Simulation summary

With transition-state theory on ωB97M-V//r²SCAN+rVV10, we obtain for the reaction O-H* + Ru(EtCp)2 → O-Ru(EtCp)* + EtCpH (Ru(EtCp)2 = bis(ethylcyclopentadienyl)ruthenium) at a full inhibitor layer of (tert-butyl)(dimethylamino)dimethylsilane (bound by SiMe2(tBu)(NMe2) + H* → SiC6H15* + C2H7N; 0.7 per nm²) on model SiOCH: methylated a-SiO2, 2.8 Si-CH3 nm⁻², 1.4 OH nm⁻² (1.45 nm² periodic slab, gas held at 10 Pa) (remark: not checked against measurements; one patch of a glass that a learned potential made; the slab may have a lower form; with estimated vibrations) a Arrhenius activation energy of the reaction from the adsorbed state (250 °C) of 2.77 eV, a log10 of the rate constant of the reaction from the adsorbed state in s⁻¹ (250 °C) of -13.5, a log10 of the reverse rate constant in s⁻¹ (250 °C) of 6.8, a Arrhenius activation energy of desorption of the gaseous product (250 °C) of 1.23 eV, a log10 of the rate constant of desorption of the gaseous product in s⁻¹ (250 °C) of 7.4 and a log10 of the reaction probability per collision (250 °C) of -24.0.

Calculations on the Y–C complex (Y_Hf–C_O) in monoclinic HfO2 (charge +3, at a 3-fold site of O, C1 symmetry, local vibrational mode: the highest of 2, mainly a stretch of O-C) with r2SCAN yield a share of the mode's kinetic energy (on the defect's C) of 0.68, a share of the mode's kinetic energy (on an O 1.29 Å from the defect's C, the higher in share of 2 such) of 0.27 and a share of the mode's kinetic energy (on an O 1.29 Å from the defect's C, the lower in share of 2 such) of 0.04.

Calculations on a surface O atom (bonded to Ga and In; level with the surface's top heavy atom; one of 2 alike) of clean amorphous InGaZnO4 with r²SCAN+rVV10 (remark: one small patch, and a learned potential made the glass) yield a bond length O-Ga of 1.78 Å and a bond length O-In of 2.00 Å.

Calculations on the etch step (*Si)2(*SiF)SiF → (*Si)2SiF2 + *Si (F moving from its neighbour; once the site has reacted with 1 F2) on bare Si(100), with buckled dimers (p(2×2)) (1.18 nm² cell) with r²SCAN+rVV10 yield a length of the new Si-F bond in the product of 1.60 Å.

With ωB97M-V//ωB97X-D3(BJ), we obtain for gaseous NbH2⁻ (quintet, anion of: niobium dihydride) (remark: the triplet is spin-contaminated, so the true gap may differ much) an electronic energy of the triplet relative to the quintet of 0.35 eV.

Calculations on the reaction N-H* + MoCl5 → N-MoCl4* + HCl at a full inhibitor layer of butylamine (bound by BuNH2 → C4H11N*; 1.7 per nm²), less one molecule per cell, on amorphous Si3N4 with 4.3 NH2 and 4.3 NH per nm² (1.16 nm² cell) with rev-vdW-DF2//r²SCAN+rVV10 (remark: not checked against measurements; its edge-sharing tetrahedra may be unusually reactive; one patch of a glass that a learned potential made; the slab has a lower form) yield a reaction energy (from the separated reactants to the adsorbed products) of -1.64 eV.

With RPBE//rev-vdW-DF2, we obtain for TaF4 adspecies on the Si termination of TaSi2(10-12) (remark: the same calculation in rev-vdW-DF2 missed its lab check on binding energies) a harmonic free energy of adsorption at 10 Pa (200 °C) of -0.12 eV, a harmonic free energy of adsorption at 10 Pa (300 °C) of 0.15 eV and a harmonic free energy of adsorption at 10 Pa (400 °C) of 0.42 eV.

Calculations on an ordered alloy with Sc substituting for 1 of 4 Ga atoms in GaN (P63mc, No. 186) (WZ structure, P3m1 Ga3ScN4 cell, charge state q = 0, Sc substituted on whole (0001) planes, tension ∥ [0001], other σ_ij = 0) with PBEsol yield a true tensile stress (at 15% tensile strain) of 29.7 GPa and a true tensile stress (at 17.5% tensile strain) of 28.9 GPa.

With optB88-vdW//rev-vdW-DF2, we obtain for the reaction Ru(acac)3* + H* → Ru(acac)2* + Hacac* on Ru(0001) (Hacac: acetylacetone (enol), acac: acetylacetonate) (remark: the same calculation in rev-vdW-DF2 missed its lab check; an adsorbed state has a lower form, perhaps behind a barrier; only an estimate, as no saddle converged) an activation barrier from the separately adsorbed reactants of 0.93 eV.

With harmonic transition-state theory on RPBE//rev-vdW-DF2, we obtain for Al(C2H5)Cl* dissociation to AlCl* + C2H5* on Al3Ti(110)-Al a log10 of the forward rate constant in s⁻¹ (200 °C) of 7.8, a log10 of the forward rate constant in s⁻¹ (300 °C) of 8.6, a log10 of the forward rate constant in s⁻¹ (400 °C) of 9.1 and a log10 of the backward rate constant in s⁻¹ (300 °C, per site at unit coverages) of 11.2.

Calculations on an O atom (bonded to 1 In, 1 Ga and 1 Zn; to 2 In, 1 Ga and 1 Zn without the defect; 3.17 Å from the defect) at an O vacancy (charge +2; the missing O was bonded to 2 In and 1 Zn; nearest metals Zn at 2.0 Å, In at 2.4 Å, In at 2.6 Å, In at 3.1 Å and Zn at 3.1 Å) in amorphous In-Ga-Zn oxide (In:Ga:Zn = 4:2:3) with r2SCAN (remark: not checked against measurements; a learned potential made the glass; without the cell's charged background, about 0.2 eV higher per unit of positive charge; with the core hole its sign may differ) yield an initial-state O 1s binding-energy shift (relative to its element's mean in the defect-free film) of 0.85 eV and an initial-state O 1s binding-energy shift (relative to the same atom without the defect) of 0.18 eV.

Calculations on (Zn, Si)-codoped w-AlN with Zn on 16.7% and Si on 16.7% of cation sites ((0001)-oriented film at +2% biaxial strain, single Al32Zn8Si8N48 special quasirandom structure, monodomain) with r2SCAN (remark: not checked against measurements) yield a piezoelectric constant e33 of 1.49 C/m², a piezoelectric constant e31 of -0.35 C/m², a piezoelectric constant e15 of -0.16 C/m² and a piezoelectric constant e31,f of a clamped film of -0.79 C/m².

With PBEsol, we obtain for Ru_3 on graphene (lowest-energy structure found, unreacted with the surface) (remark: the same calculation in r2SCAN+rVV10 missed its lab check) a binding energy per atom against isolated adatoms (positive if bound) of 1.49 eV, an energy to detach one atom as an isolated adatom of 2.93 eV, an energy per atom relative to the bulk metal of 3.95 eV and a binding energy per atom against free atoms (positive if bound) of 3.82 eV.

With rev-vdW-DF2, we obtain for Ti(NH)Cl2* → TiNCl2* + H* on N/Ti-terminated TiN(100) (remark: this method puts whole depositions too far uphill) a reaction energy (each species adsorbed separately) of 0.73 eV.

With r²SCAN+rVV10//rev-vdW-DF2, we obtain for the surface reaction CCHCHC(O)CHC* + O* ⟶ CCHC(O)CHCC* + OH* on the Mo(110) slab (remark: the same calculation in rev-vdW-DF2 missed its lab check) an activation barrier from the separately adsorbed reactants of 2.06 eV.

With PBEsol, we obtain for LuPt (Pnma, No. 62) (r²SCAN geometry, b < c < a setting) a ballistic conductance per area (across the (001) plane) of 0.404 ×10¹⁵ S/m², a ballistic conductance per area (across the (100) plane) of 0.506 ×10¹⁵ S/m², a ballistic conductance per area (across the (010) plane) of 0.587 ×10¹⁵ S/m², a ballistic conductance per area (across the (110) plane) of 0.562 ×10¹⁵ S/m², a ballistic conductance per area (across the (101) plane) of 0.437 ×10¹⁵ S/m² and a ballistic conductance per area (across the (011) plane) of 0.505 ×10¹⁵ S/m².

With r²SCAN + defect scattering theory, we obtain for Sn on Si's site in CoSi (P213) (remark: not checked against measurements; only the initial slope, as a whole at.% may add far less) a residual resistivity in the dilute limit of 42.1 μΩ cm per at.%.